Computed values

Sc3UCu8Si8 [I4mm] by DFT-PBEsol -> magnetic moment per atom 0.10 Bohr magnetons per atom
CoNiAl3(0 1 0) slab [No. 44], slab thickness = 3.6 Å by DFT-PBEsol -> magnetic moment per atom 0.24 Bohr magnetons per atom
Hf2Zr2VN5(1 0 0) slab [No. 12], slab thickness = 13.7 Å by DFT-HSE06 -> magnetic moment per atom 0.18 Bohr magnetons per atom
MoVPt2Se8 [P2] by rev-vdW-DF2 -> magnetic moment per atom 0.05 Bohr magnetons per atom
PdCo2NiGe2 [P3m1] by DFT-PBEsol -> magnetic moment per atom 0.06 Bohr magnetons per atom
CrPt5 [No. 65] by MS-PBEl -> magnetic moment per atom 0.48 Bohr magnetons per atom
V7Fe6(10-11) slab [No. 166], slab thickness = 4.0 Å by DFT-r2SCAN (remark: doubtful) -> magnetic moment per atom 1.43 Bohr magnetons per atom
GdNi4As2 [P42/mnm], (100) surface, 7.2 Å film by PBEsol+SOC -> magnetic moment per atom 1.10 Bohr magnetons per atom
MnPt2Al4 [R-3m] by DFT-r2SCAN -> magnetic moment per atom 0.52 Bohr magnetons per atom
KRuO3(0 1 0) slab [No. 14], slab thickness = 8.2 Å by DFT-PBEsol (remark: doubtful: two programs disagree under PBEsol) -> magnetic moment per atom 0.20 Bohr magnetons per atom
Ca3Ni2O6 [No. 139] by DFT-HSE06 -> magnetic moment per atom 0.18 Bohr magnetons per atom
MgZn2NiO4 [No. 65] by OFR2 -> magnetic moment per atom 0.25 Bohr magnetons per atom
ordered Co2FeSi0.25Ge0.75 [No. 221] by LAK -> magnetic moment per atom 1.50 Bohr magnetons per atom
VTe2 (vanadium ditelluride) [No. 160], free-standing 2D crystal, layer count 3 by DFT (LDA) -> magnetic moment per atom 0.27 Bohr magnetons per atom
ZrFe4Si2(0 0 1) slab [No. 136], slab thickness = 7.3 Å by DFT-r2SCAN -> magnetic moment per atom 1.43 Bohr magnetons per atom
TiCo5 [No. 8] by DFT-PBEsol -> magnetic moment per atom 0.85 Bohr magnetons per atom